| compound | space group | system | method | remark | formation energy [eV] |
|---|---|---|---|---|---|
| orthorhombic ordered Hf0.5Ti1.5Ga | Pmc21 | Ti_i (q = 0) center, 24-atom cell, from the pure elements | DFT-LDA | doubtful: it includes the strain energy of another functional's geometry | 1.24 |
| tetragonal MgNiSi | I4/mmm | V_Ni (q = 0) center, 30-atom cell, from the pure elements | DFT-LDA | doubtful: it includes the strain energy of another functional's geometry | 1.33 |
| triclinic ordered GaTe0.5Se0.375S0.125 | P1 | V_Te (q = 0) center (site 1 of 4), 32-atom cell, from the pure elements | PBEsol+D3(BJ) | doubtful: it includes the strain energy of another functional's geometry | 2.64 |
| hexagonal Ti6PtGe2 | P-62m | V_Ge (q = 0) center, 27-atom cell, from the pure elements | r2SCAN meta-GGA | - | 4.04 |
| tetragonal Ca2NiAgC | P4/mmm | V_Ag (q = 0) center, 30-atom cell, from the pure elements | DFT (PBEsol) | - | 0.39 |
| Nb2Mo3 | R-3m | neutral Nb vacancy, 35-atom cell, Nb-rich | SevenNet-0 (machine-learned potential) | - | 2.79 |
| tetragonal BaSr2Zn | P4mm | Ba_Sr (q = 0) center (12-fold site), 32-atom cell, from the pure elements | MACE-MPA-0 (machine-learned potential) | - | 0.04 |
| MnS2 | Pm | neutral H interstitial, 24-atom cell, Mn-rich | vdW-DF2 | doubtful: it includes the strain energy of another functional's geometry | 0.48 |
| SrY3Zn4 | P4/mmm | neutral Y vacancy (site 3 of 3), 32-atom cell, from the pure elements | r2SCAN meta-GGA | - | 2.24 |
| trigonal ordered Ta0.5Nb0.5MoP2 | P3m1 | Nb_i (q = 0) center, 48-atom cell, from the pure elements | vdW-DF2 | doubtful: it includes the strain energy of another functional's geometry | 8.32 |
| orthorhombic Zr3TaN2 | Cmcm | O_i (q = 0) center, 24-atom cell, from the pure elements | DFT (PBEsol) | - | -4.39 |
| rhombohedral NbMoCo4 | R-3m | Co_Nb (q = 0) center, 36-atom cell, from the pure elements | HSE06 hybrid DFT | doubtful: it includes the strain energy of another functional's geometry | -1.40 |
| Y8Pt3PSe4 | R-3m | neutral Se vacancy (site 2 of 2), 32-atom cell, from the pure elements | r²SCAN-L | doubtful: it includes the strain energy of another functional's geometry | 4.50 |
| rock-salt SnAs | Fm-3m | neutral As vacancy, 32-atom cell, Sn-rich | r2SCAN meta-GGA | doubtful | 1.11 |
| trigonal PbVAsO6 | P312 | v_O (q = 0) center, 27-atom cell, from the pure elements | DFT (PBEsol) | - | 2.41 |
| Mg2Zn3S4Se | Imm2 | neutral S vacancy (site 4 of 4), 30-atom cell, from the pure elements | HSE06 hybrid DFT | doubtful: it includes the strain energy of another functional's geometry | 3.95 |